Crystal  Space group  Functional  Volume [Å³ per atom]
GaAl₂BN₄  I4̄, tetragonal  MS1  9.4